Simulation summary

crystal & system & functional & remark & result \\
\hline
the reaction SiHCl3* → SiCl3* + H* on Si-terminated MnP-type RhSi(011) (axes b < a < c) precovered with 20.2 Rh per nm² & 1.58 nm² cell & harmonic transition-state theory on RPBE//rev-vdW-DF2 & the path may rise further; only an estimate, as no saddle converged; may be too fast, as any rise to the separated fragments isn't counted; further bonds break past the saddle & log₁₀ of the surface reaction probability per collision from the gas phase at 300 °C -8.8 \\
reaction Al(CH3)2Cl* → Al(CH3)Cl* + CH3* on Al-terminated γ-TiAl(110) precovered with 17.5 F per nm² & 1.37 nm² cell & harmonic transition-state theory on optB88-vdW//rev-vdW-DF2 & the same calculation in rev-vdW-DF2 missed its lab check on clean surfaces' barriers; the layer has a lower arrangement that the search missed; the barrier may be too high, as the path starts above the reactants' lowest state; the surface itself rearranges; the search may have missed a lower arrangement of the layer; may include a further rebuilding of the surface; any barrier to entering the layer is left out; DFT didn't follow the whole path; may be too fast, as any rise to the separated fragments isn't counted & log10(reaction probability per collision from the gas) at 300 °C, site blocking by the layer ignored -2.6 \\